Computed values

According to PBE+D3(BJ), a sheet of WVS4 (C2/m) (1 layer) has a vacuum work function of 5.8 eV.